Sc2MnGe2 (P4/mbm), Mo substituting for Mn, 1 in 6 by PET-OMat-S (machine-learned potential) (remark: not the ground state) => substitution energy 0.29 eV
Ge3PO4F3 (P1), neutral F interstitial, 33-atom cell by TPSSh => calculated energy gap between occupied and unoccupied states 1.853 eV, total magnetic moment per cell 1 Bohr magnetons, largest on-site spin moment 0.395 Bohr magnetons
MgY2Se3, (001) film, about 9 Å thick (on the ordered crystal's own axes), with Sc for the outermost Y by HISS (remark: doubtful: this k-mesh is coarse for a metal) => E_vac − E_F 2.12 eV
Co2FeSi (Fm-3m), Ru substituting for Co, 1 in 16 by SevenNet-0 (machine-learned potential) => substitution energy 0.17 eV
Y₄Sb₃Bi (Pm3̄m), neutral Sb_Bi defect, 32-atom supercell, elemental reference states by r2SCAN+rVV10 => energy of formation -0.57 eV
BaLaTe2 (P4/mmm), S substituting for Te (next to 4 Ba and 2 La), 1 in 16 by HSE12 => electronic density of states near the Fermi level (within about 0.4 eV) 0.345 states/eV per atom
La₄InCl₅ (P1̄) by LDA => electronic density of states near the Fermi level (within about 0.4 eV) 0.478 states/eV per atom
YSeF (P6̄m2), As_Se defect, x_As = 5.56% by PBEsol (remark: doubtful: the cells may be in different spin or electronic states, so their differences needn't come from the stated change) => calculated largest eigenvalue gap in the neighborhood of the Fermi level 0.966 eV